Calculated properties

Q: What does HSE06 ΔSCF on r²SCAN+rVV10 geometries give for a surface Al atom (bonded to F and 3 O; 1.6 Å below the adsorbate-free surface's top heavy atom) beside intact adsorbed H2O on amorphous Al2O3 with 7.2 F per nm² (coverage 0.90 per nm²) (remark: its lab check passed, but had no case like this; one small patch, and a learned potential made the glass; the surface is metastable, as it has a lower form; a bond of the surface opens)?
A: The core-level Al 2p3/2 binding-energy shift (relative to the substrate's own line) is -0.11 eV.